Computed values

formula & symmetry & system & functional & computed E$_g$ [eV] & expt. \\
\hline
rock-salt caesium fluoride & Fm-3m, cubic & (110) surface plane, 12.6 Å thick film & DFT (LDA) & 4.5 & bulk CsF (Fm-3m): band gap 10.0 eV \\
cadmium metavanadate & C2/m, monoclinic & (010) surface plane, 7.2 Å thick film & PBE+D2 & 2.8 & - \\
In$_2$TeSe & - & (110)-oriented film, ≈9-Å-thick layer, film plane {100} in the underlying cubic frame & DFT-HSE06 & 0.0 & - \\
Rb$_2$Ag$_8$Te$_3$Se$_3$ & Pmm2, orthorhombic & - & DFT-r2SCAN & 0.0 & - \\
TiGeSi & C2/c, monoclinic & (001) surface plane, 4.3 Å thick film & DFT-r2SCAN & 0.0 & - \\
CsI & - & (001) film, about 12 Å thick & DFT-r2SCAN & 4.5 & - \\
MoAl$_5$ & P6$_3$22, hexagonal & (10-10) surface plane, 12.8 Å thick film & DFT-r2SCAN & 0.0 & - \\
ScNbC$_2$ & R-3m, rhombohedral & - & DFT-PBE & 0.0 & - \\